DFT results

beta-trisilicon tetranitride, Mg(Si), charge 0, spin 1, about Cs symmetry, nucleus: N with 2 Si at 1.73 to 1.74 Å and 1 Mg at 1.98 Å, with the most spin by r2SCAN on HSE06 geometries -> ¹⁴N nuclear quadrupole coupling constant 4.42 MHz, spin density integrated over the atom's Voronoi cell 0.677 electrons
h-boron nitride [P6_3/mmc], O(N), at the measured lattice, charge 0, spin 1/2, about Cs symmetry, nucleus: N with 3 B at 1.42 to 1.47 Å, 1.47 Å from the atom with the most spin, mean of 2 alike by r2SCAN on HSE06 geometries -> ¹⁴N nuclear quadrupole coupling constant -0.61 MHz, spin density integrated over the atom's Voronoi cell 0.022 electrons
bixbyite indium sesquioxide, nearest-neighbor Ge(In)–N(O) pair, charge +1, spin 1/2, on the In site with 6 O at a mean 2.18 Å, about C1 symmetry, nucleus: N with 1 Ge at 1.96 Å and 3 In at 2.21 to 2.50 Å, part of the defect and with the most spin by r2SCAN on HSE06 geometries (remark: this charge is never the stable one) -> ¹⁴N nuclear quadrupole coupling constant 4.58 MHz, spin density integrated over the atom's Voronoi cell 0.806 electrons
wurtzite GaN [P63mc], Ga on N's site, charge 0, spin 1, about C3v symmetry, nucleus: N with 4 Ga at 1.92 to 1.97 Å, 3.39 Å from the atom with the most spin, mean of 3 alike by r2SCAN on HSE06 geometries (remark: the sign means little, as η is near 1) -> ¹⁴N nuclear quadrupole coupling constant 0.53 MHz
sinoite (disilicon dinitride oxide), nearest-neighbor Al(Si)–V(O) pair, charge 0, spin 1/2, about C1 symmetry, nucleus: N with 3 Si at 1.71 to 1.74 Å, 1.71 Å from the atom with the most spin, the highest in isotropic coupling's size of 3 such by r2SCAN on HSE06 geometries (remark: this charge is never the stable one) -> ¹⁴N nuclear quadrupole coupling constant -2.16 MHz, spin density integrated over the atom's Voronoi cell 0.067 electrons
HfZrO4 (hafnium zirconate) [Pc], nearest-neighbor N(O)–V(O) pair, polar orthorhombic phase, Hf and Zr in alternate (001) planes, charge 0, spin 1/2, on the O site with 1 Hf and 2 Zr at a mean 2.11 Å and the O site with 2 Hf and 2 Zr at a mean 2.19 Å, about C1 symmetry, nucleus: N with 2 Zr at 2.07 to 2.23 Å and 2 Hf at 2.13 to 2.15 Å, part of the defect, 4.47 Å from the atom with the most spin by DD-PBE0 on HSE06 geometries (remark: the sign means little, as η is near 1) -> ¹⁴N nuclear quadrupole coupling constant -0.66 MHz
AlN (aluminium nitride), nearest-neighbor V(N)–H(i) pair, charge +1, spin 1/2, about C1 symmetry, nucleus: N with 4 Al at 1.85 to 1.90 Å, 1.85 Å from the atom with the most spin, mean of 2 alike by DD-PBE0 on HSE06 geometries (remark: this charge is never the stable one; the sign means little, as η is near 1) -> ¹⁴N nuclear quadrupole coupling constant 0.15 MHz
baddeleyite-type hafnium dioxide, nearest-neighbor H(i)–N(i) pair, charge +1, spin 1/2, about C1 symmetry, nucleus: N with 1 H at 1.05 Å, 1 O at 1.35 Å and 4 Hf at 2.18 to 2.83 Å, part of the defect and with the most spin by r2SCAN on HSE06 geometries (remark: this charge is never the stable one; the sign means little, as η is near 1) -> ¹⁴N nuclear quadrupole coupling constant -4.70 MHz
4H-SiC [P63mc], N on C's site next to interstitial H, 4H polytype, charge +1, spin 1/2, on the quasi-cubic site of C, about Cs symmetry, nucleus: N with 4 Si at 1.89 to 1.92 Å, part of the defect, 2.3 Å from the atom with the most spin by r2SCAN on HSE06 geometries (remark: this charge is never the stable one) -> ¹⁴N nuclear quadrupole coupling constant -0.14 MHz, spin density integrated over the atom's Voronoi cell 0.021 electrons
diamond cubic Si [Fd-3m], As on Si's site next to interstitial N, charge +1, spin 1/2, about C1 symmetry, nucleus: N with 3 Si at 1.74 to 1.79 Å, part of the defect, 1.74 Å from the atom with the most spin by r2SCAN on HSE06 geometries (remark: this charge is never the stable one) -> ¹⁴N nuclear quadrupole coupling constant -2.33 MHz, spin density integrated over the atom's Voronoi cell 0.024 electrons